{"formula": "ZnHg3S4", "sg": "P-43m", "xc": "PBEsol", "density [g/cm³]": 6.942, "mean distance to the nearest neighbour [Å]": 2.416, "lattice constant a [Å]": 5.751, "mean distance from Hg to its 4 nearest neighbours [Å]": 2.545, "mean distance from Zn to its 4 nearest neighbours [Å]": 2.339}
{"formula": "Nb1 O8 W2", "sg": "No. 38", "xc": "PBE", "density [g/cm³]": 7.444, "mean distance to the nearest neighbour [Å]": 1.914, "lattice constant a [Å]": 3.823, "lattice constant b [Å]": 6.623, "lattice constant c [Å]": 10.37, "mean distance from W to its 6 nearest neighbours [Å]": 1.966}
{"formula": "ZrSnSiGeO8", "sg": "Pmmm", "xc": "r²SCAN", "density [g/cm³]": 5.680, "mean distance to the nearest neighbour [Å]": 1.909, "lattice constant a [Å]": 3.010, "lattice constant b [Å]": 6.444, "lattice constant c [Å]": 6.613, "mean distance from Sn to its 6 nearest neighbours [Å]": 2.006}
{"formula": "Si3Ge", "sg": "Cc", "xc": "PBE", "density [g/cm³]": 3.396, "mean distance to the nearest neighbour [Å]": 2.367, "lattice constant a [Å]": 9.519, "lattice constant b [Å]": 6.747, "lattice constant c [Å]": 6.742, "β of the conventional cell [°]": 134.9}
{"formula": "ZrTi3B8", "sg": "P6/mmm", "xc": "r²SCAN", "density [g/cm³]": 4.939, "mean distance to the nearest neighbour [Å]": 1.964, "lattice constant a [Å]": 6.128, "lattice constant c [Å]": 3.322, "mean distance from Ti to its 12 nearest neighbours [Å]": 2.418}
{"formula": "Ge2 Mg4 N8 Si1 Sn1", "sg": "No. 1", "xc": "PBE", "density [g/cm³]": 4.243, "mean distance to the nearest neighbour [Å]": 1.905, "lattice constant a [Å]": 5.235, "lattice constant b [Å]": 5.603, "lattice constant c [Å]": 6.690, "mean distance from Si to its 4 nearest neighbours [Å]": 1.772}
{"formula": "Ca1 N2 Sr1 Zn1", "sg": "No. 63", "xc": "PBEsol", "density [g/cm³]": 4.258, "mean distance to the nearest neighbour [Å]": 2.069, "lattice constant a [Å]": 5.251, "lattice constant b [Å]": 12.59, "lattice constant c [Å]": 5.219, "mean distance from Ca to its 5 nearest neighbours [Å]": 2.570}
{"formula": "S8 Si1 Sn3", "sg": "No. 5", "xc": "PBE", "density [g/cm³]": 3.097, "mean distance to the nearest neighbour [Å]": 2.311, "lattice constant a [Å]": 8.474, "lattice constant b [Å]": 9.494, "lattice constant c [Å]": 8.541, "β of the conventional cell [°]": 90.09}
{"formula": "AlGaSb2", "sg": "C222", "xc": "PBEsol", "density [g/cm³]": 6.196, "mean distance to the nearest neighbour [Å]": 2.805, "lattice constant a [Å]": 3.126, "lattice constant b [Å]": 22.89, "lattice constant c [Å]": 7.645, "mean distance from Al to its 6 nearest neighbours [Å]": 2.911}
{"formula": "Be1 O2 Zn1", "sg": "No. 8", "xc": "PBE", "density [g/cm³]": 4.715, "mean distance to the nearest neighbour [Å]": 1.744, "lattice constant a [Å]": 5.200, "lattice constant b [Å]": 8.986, "lattice constant c [Å]": 4.811, "β of the conventional cell [°]": 90.02}
{"formula": "Hf1 Rh1 Si1", "sg": "No. 189", "xc": "PBEsol", "density [g/cm³]": 11.13, "mean distance to the nearest neighbour [Å]": 2.556, "lattice constant a [Å]": 6.428, "lattice constant c [Å]": 3.870, "mean distance from Si to its 9 nearest neighbours [Å]": 2.619}
{"formula": "Al5 As5 Ga1 Sb1", "sg": "No. 6", "xc": "PBEsol", "density [g/cm³]": 4.064, "mean distance to the nearest neighbour [Å]": 2.471, "lattice constant a [Å]": 7.050, "lattice constant b [Å]": 4.076, "lattice constant c [Å]": 9.968, "β of the conventional cell [°]": 90.09}
{"formula": "Al1 La2 O12 Sc3 Y2", "sg": "No. 81", "xc": "PBEsol", "density [g/cm³]": 5.606, "mean distance to the nearest neighbour [Å]": 2.055, "lattice constant a [Å]": 5.508, "lattice constant c [Å]": 7.902, "mean distance from Al to its 6 nearest neighbours [Å]": 1.922, "mean distance from Sc to its 6 nearest neighbours [Å]": 2.046}
{"formula": "Al4 N1 Sb3", "sg": "No. 215", "xc": "r²SCAN", "density [g/cm³]": 4.384, "mean distance to the nearest neighbour [Å]": 2.251, "lattice constant a [Å]": 5.693, "mean distance from Al to its nearest neighbour [Å]": 2.010}
{"formula": "Al2 As3 Ga4 P3", "sg": "No. 1", "xc": "PBEsol", "density [g/cm³]": 4.198, "mean distance to the nearest neighbour [Å]": 2.383, "lattice constant a [Å]": 6.803, "lattice constant b [Å]": 6.804, "lattice constant c [Å]": 6.807, "mean distance from Al to its 4 nearest neighbours [Å]": 2.409}
{"formula": "Au3 Cd1 P6", "sg": "No. 5", "xc": "PBEsol", "density [g/cm³]": 7.713, "mean distance to the nearest neighbour [Å]": 2.287, "lattice constant a [Å]": 5.972, "lattice constant b [Å]": 14.61, "lattice constant c [Å]": 4.730, "β of the conventional cell [°]": 112.0}